crystal & method & remark & result \\
\hline
a-Al$_{31.5}$La$_{9.1}$Mg$_5$O$_{31}$N$_{23.4}$ & r²SCAN+rVV10 & a learned potential made the glass & mass density 4.024 g/cm³; E 145 GPa; avg. CN of cations 4.61; mean bond length ⟨d⟩ 2.065 Å; per-atom formation energy -2.42 eV/atom \\
a-In-Ge-Sn-Si-O (cation ratio In:Ge:Sn:Si = 57:22:13:8) & r²SCAN with HSE06's shift & a learned potential made the glass & real part of the refractive index at 633 nm 1.984 \\
amorphous Al38Si26Y24Hf12 oxide & r²SCAN+rVV10 & a learned potential made the glass & mass density 4.365 g/cm³; E 114 GPa; avg. CN of cations 5.09; mean bond length ⟨d⟩ 1.975 Å; per-atom formation energy -3.37 eV/atom \\
a-Si$_{26.4}$Al$_{13}$O$_{36.9}$N$_{23.6}$ & r2SCAN meta-GGA & a learned potential made the glass & static dielectric constant 7.01 \\
a-Hf-Zr-Ta-Al-O (cation ratio Hf:Zr:Ta:Al = 47:28:13:12) & r2SCAN meta-GGA & a learned potential made the glass & static dielectric constant 18.5 \\
a-Zr-Si-Ta-Hf-O (cation ratio Zr:Si:Ta:Hf = 59:28:8:5) & r2SCAN meta-GGA & a learned potential made the glass & static dielectric constant 15.8 \\
a-Hf-Si-Zr-Al-O (cation ratio Hf:Si:Zr:Al = 48:25:17:10) & r2SCAN meta-GGA & a learned potential made the glass & static dielectric constant 12.7 \\
amorphous Si71Na29 oxide & r2SCAN meta-GGA & a learned potential made the glass & static dielectric constant 5.16 \\
a-Si$_{23}$Ca$_{11.1}$Zr$_{5.6}$O$_{44.7}$N$_{15.7}$ & r2SCAN meta-GGA & a learned potential made the glass & static dielectric constant 10.0 \\
amorphous gallium-germanium-selenium (12 at.% Ga, 20 at.% Ge and 68 at.% Se) & a learned potential & - & mass density 4.194 g/cm³; number density 32.98 atoms/nm³; mean coordination number ⟨r⟩ 2.714 \\
a-Ta-Hf-Sc-La-O (cation ratio Ta:Hf:Sc:La = 45:28:21:6) & r²SCAN with HSE06's shift & a learned potential made the glass & calculated Tauc band gap 4.89 eV; real part of the refractive index at 633 nm 2.117 \\
amorphous germanium-tellurium-selenium (26 at.% Ge, 18 at.% Te and 56 at.% Se) & r²SCAN with HSE06's shift & a learned potential made the glass & real part of the refractive index at 1550 nm 2.768 \\
a-Hf-Al-Ta-Zr-O (cation ratio Hf:Al:Ta:Zr = 39:25:23:13) & r²SCAN+rVV10 & a learned potential made the glass & mass density 7.431 g/cm³; E 134 GPa; avg. CN of cations 5.88; mean bond length ⟨d⟩ 2.021 Å; per-atom formation energy -3.43 eV/atom \\
amorphous B-doped SiO$_2$ (6 cation % B) & r²SCAN+rVV10 & a learned potential made the glass & mass density 2.211 g/cm³; E 64.1 GPa; avg. CN of cations 3.94; mean bond length ⟨d⟩ 1.609 Å; per-atom formation energy -2.94 eV/atom \\
a-Al-La-Zr-O (cation ratio Al:La:Zr = 53:38:9) & r²SCAN with HSE06's shift & a learned potential made the glass & calculated Tauc band gap 5.77 eV; real part of the refractive index at 633 nm 1.879 \\
amorphous germanium-tellurium-selenium (29 at.% Ge, 46 at.% Te and 25 at.% Se) & r²SCAN with HSE06's shift & a learned potential made the glass & real part of the refractive index at 1550 nm 3.426 \\
amorphous silver-selenium-sulfur (18 at.% Ag, 50 at.% Se and 32 at.% S) & r²SCAN+rVV10 & a learned potential made the glass & mass density 4.583 g/cm³; E 21.6 GPa; mean coordination 2.95; mean bond length ⟨d⟩ 2.471 Å; per-atom formation energy 0.0862 eV/atom \\
amorphous germanium-selenium-sulfur (14 at.% Ge, 58 at.% Se and 28 at.% S) & r²SCAN+rVV10 & a learned potential made the glass & mass density 3.621 g/cm³; E 11.7 GPa; mean coordination 2.28; mean bond length ⟨d⟩ 2.299 Å; per-atom formation energy -0.0425 eV/atom \\
amorphous Zr69Ti31 oxide & r²SCAN with HSE06's shift & a learned potential made the glass & calculated Tauc band gap 4.41 eV; real part of the refractive index at 633 nm 2.255 \\
a-La-Hf-Ta-Y-O (cation ratio La:Hf:Ta:Y = 72:11:10:7) & r2SCAN meta-GGA & a learned potential made the glass & static dielectric constant 26.5 \\
a-Si$_{16.2}$La$_{13.2}$Ta$_{8.3}$O$_{41.1}$N$_{21.2}$ & r2SCAN meta-GGA & a learned potential made the glass & ΔE$_{form}$ -2.538 eV/atom \\
a-Pb-Nb-Zr-Bi-O (cation ratio Pb:Nb:Zr:Bi = 45:27:20:8) & r²SCAN with HSE06's shift & a learned potential made the glass & calculated Tauc band gap 3.52 eV; real part of the refractive index at 633 nm 2.225 \\
a-Si$_{0.111}$C$_{0.889}$:H (10 at.% H, 3.136 g/cc) & r²SCAN+rVV10 & a learned potential made the glass & E 568 GPa; mean coordination 3.88; mean bond length ⟨d⟩ 1.620 Å; per-atom formation energy 0.513 eV/atom; pressure P 18 GPa \\
amorphous Sn38In30Zr25W7 oxide & r²SCAN+rVV10 & a learned potential made the glass & mass density 6.454 g/cm³; E 114 GPa; avg. CN of cations 5.96; mean bond length ⟨d⟩ 2.101 Å; per-atom formation energy -2.28 eV/atom \\